SrPd2B2 in Fddd / vdW-DF3-opt2 / DOS within ~0.2 eV of E_F 0.448 states/eV per atom
V5Ta in No. 189 / WC / DOS within ~0.2 eV of E_F 1.626 states/eV per atom